At the r²SCAN+rVV10 level, the reaction YCl2* + F* → Y vacancy + YFCl2(g) at a top Y atom (originally bonded to 3 O and 3 F) on fluorinated bixbyite Y2O3(111), with 3.1 F per nm² (1.94 nm² cell) (remark: not checked against measurements; a state may be metastable) shows an energy change on desorption of the etch product of 8.72 eV.

At the BEEF-vdW on rescaled rev-vdW-DF2 geometries level, a single copper atom substituted into the niobium lattice 2.2 Å beneath the (110) face (remark: the same calculation in rev-vdW-DF2 missed its lab check on pure metals) shows an E_f(Cu_Nb) with respect to solid Cu and Nb of 0.80 eV and a segregation energy ΔE_seg referenced to a like site 4.6 Å beneath the surface (negative values favour this site) of 0.37 eV.

According to scalar-relativistic r²SCAN, an isolated system of one neutral aluminum atom and one neutral scandium atom (lowest electronic state found, relative to the separate atoms) (remark: not checked against measurements) has an interaction energy ΔE_int at 1.6 Å of 6.034 eV, an interaction energy ΔE_int at 1.8 Å of 2.631 eV, an interaction energy ΔE_int at 2 Å of 0.544 eV, an interaction energy ΔE_int at 2.2 Å of -0.685 eV and an interaction energy ΔE_int at 2.4 Å of -1.257 eV.

According to HSE06 on r²SCAN geometries, an O atom (bonded to 3 In and 1 Zn; 3.98 Å from the defect) at interstitial H (charge +1; as a hydroxyl; nearest metals In at 2.4 Å, In at 2.8 Å, Zn at 2.8 Å, In at 2.8 Å and In at 2.9 Å) in amorphous indium gallium zinc oxide with an atomic ratio of In:Ga:Zn = 3:1:1 (remark: such values missed their lab check; a learned potential made the glass) has a nuclear quadrupole coupling constant C_Q of ¹⁷O of 2.52 MHz.

According to rev-vdW-DF2, CH₂NCH on Si-terminated NiSi₂(111) (remark: the surface itself rearranges) has a nearest surface Si distance from adsorbate C of 1.85 angstrom, a nearest surface Si distance from adsorbate N of 1.91 angstrom, a r(C–H) within the adsorbate of 1.10 angstrom and a longest C–N bond in the adsorbed species of 1.45 angstrom.

At the rev-vdW-DF2 level, the reaction NH3* + F* → NH2* + HF* on Al/Co-terminated CoAl(110) (remark: not checked against measurements) shows a reaction energy for separately adsorbed reactants and products of 0.94 eV.

According to ωB97X-D3(BJ), gaseous Mo(NMe2)3⁺ (triplet, cation of: tris(dimethylamido)molybdenum) (remark: a ground state's spin is unsure) has a q_Hirshfeld(Mo) of 0.77 e, a Hirshfeld charge of the most electron-rich dimethylamido ligand of 0.06 e, a highest Hirshfeld charge on an NMe2 ligand of 0.11 e, a Hirshfeld spin density on Mo of 1.85, a lowest Hirshfeld group spin population among the N(CH3)2 ligands of 0.03 and a maximum spin population on an individual dimethylamide ligand from Hirshfeld analysis of 0.06.

At the r2SCAN level, Nᵢ in monoclinic HfO₂ (charge -1, at a 3-fold site of O, C1 symmetry, local vibrational mode: the only one, mainly a stretch of O-N) (remark: the structure may be metastable in r2SCAN) shows a fraction of the mode's kinetic energy localized on the defect's N atom of 0.52 and a modal KE fraction (O neighbour, 1.50 Å from defect N) of 0.46.

At the r2SCAN level, a Ga atom (bonded to 5 O; 3.60 Å from the defect) at an O vacancy (charge 0; the missing O was bonded to 3 In; nearest metals In at 1.9 Å, In at 2.1 Å, In at 2.4 Å, Ga at 3.3 Å and Ga at 3.6 Å) in low-density non-crystalline InGaZnO₄ (mass density 4.75 g/cm³) (remark: such values missed their lab check; a learned potential made the glass) shows a ⁷¹Ga quadrupole coupling constant (C_Q) of 8.4 MHz and an asymmetry parameter of the nuclear quadrupole interaction of 0.84.

According to CCSD(T)//ωB97X-D3(BJ), the gas-phase dissociative ionization e⁻ + InCpMe → InMe + Cp⁺ + 2 e⁻ (remark: not checked against measurements) has a thermochemical threshold Eth(0 K) of 9.58 eV.

According to r2SCAN, wurtzite-structure ZnO with 66.7% of its cation sites occupied by Mg ((0001) film at 0% biaxial strain, one quasi-random Mg32Zn16O48 cell, single domain) (remark: the same calculation in r2SCAN+rVV10 missed its lab check) has a piezoelectric charge constant d33,f of a clamped film, perpendicular to the film plane of 9.56 pm/V.

According to transition-state theory on ωB97M(2)//PBE0-D3(BJ), the gas-phase reaction AlEt3 + NH3 → AlEt2(NH2) + C2H6 (remark: not checked against measurements; the barrier from the reactants' complex may be much higher) has a log10 of the pseudo-first-order rate constant in s⁻¹ at 100 Pa of co-reactant and 200 °C of 0.2, a log10 of the pseudo-first-order rate constant in s⁻¹ at 100 Pa of co-reactant and 300 °C of 0.7 and a log10 of the pseudo-first-order rate constant in s⁻¹ at 100 Pa of co-reactant and 400 °C of 1.0.

According to vdW-DF2, Mo(110) with adsorbed COS and no other surface species or termination layer (coverage 0.89 per nm², intact) (remark: the same calculation in r2SCAN+rVV10 missed its lab check; partly dissociated, with a bond stretched by over 18%; at best metastable, as a reacted form is lower in r2SCAN+rVV10) has an adsorption energy E_ads (negative = exothermic) of -1.81 eV.

At the r²SCAN + Boltzmann transport level, Al-terminated CsCl-type NiAl(100) under a thin melt-quenched Si3N4 layer (layer of 48 atoms per nm², mean of 2 samples, 131 Å² surface cell) (remark: this method missed its lab check on pure metals; a learned potential made the layer) shows a drift-momentum loss fraction 1 − p on electron scattering (specular = 0) of 0.805 and a (ρ − ρ_bulk)·d per surface of a thick film of 9.15 μΩ cm nm.

At the ωB97X-D3(BJ) level, gaseous HfClBr3⁻ (doublet, anion of: tribromochlorohafnium) shows a vibrational zero-point energy of 0.082 eV, a lowest harmonic wavenumber ν̃_min of 41 cm^-1 and an ω_max (harmonic) of 326 cm^-1.

According to a collision-limit estimate on ωB97M-V//PBE0-D3(BJ), the gas-phase reaction HfF2Cl2 → HfF2Cl + Cl (remark: not checked against measurements) has a log10(k∞,max/s⁻¹) at 200 °C of -39.2, a log10(k∞,max/s⁻¹) at 300 °C of -29.4 and a log10(k∞,max/s⁻¹) at 400 °C of -22.6.